## bare Co(0001) surface, surface Co atom (bonded to 9 Co, and to C of the adsorbate; 0.2 Å above the adsorbate-free surface's top heavy atom; one of 2 alike) beside reacted W(CO)6 (split into C5O5W (on Co) and CO (on Co)), surface coverage 1.19 nm⁻²
r2SCAN ΔSCF on r2SCAN+rVV10 geometries results
remark: its lab check passed, but had no case like this; its calibration, in a metal, may not carry over; other products may be lower; about the mean of a spin-split line
Co 2p3/2 binding energy (referenced to the Fermi level, calibrated to one measured line): 778.21 eV

## clean Si-Co-Si trilayer-terminated CoSi2(111), surface Co atom (bonded to 7 Si, and to Cl and Mo of the adsorbate; 0.4 Å below the adsorbate-free surface's top heavy atom) beside reacted MoCl5 (split into Cl3Mo (on Co and Si), Cl (on Co and Si) and Cl (on Si)), surface coverage 0.91 nm⁻²
r2SCAN ΔSCF on r2SCAN+rVV10 geometries results
remark: its lab check passed, but had no case like this; its calibration, in a metal, may not carry over; other products may be lower
Co 2p3/2 binding energy (referenced to the Fermi level, calibrated to one measured line): 778.40 eV